{"formula": "Ru(0001) slab with an ordered (2×2) overlayer of O adatoms in threefold hcp positions (¼ monolayer)", "case": "surface Ru atom (bonded to 9 Ru, and to Cl of the adsorbate; 1.2 Å below the adsorbate-free surface's top heavy atom; one of 2 alike) beside reacted SiH2Cl2 (split into ClHSi (on O and Ru), H (on Ru) and Cl (on Ru)), coverage = 0.99/nm2", "xc": "r2SCAN+rVV10", "remark": "other products may be lower", "d_min(Ru–Ru) [angstrom]": 2.58, "length of the longest ruthenium–ruthenium bond [angstrom]": 2.74, "r(Ru_surf–Cl_ads) [angstrom]": 2.57}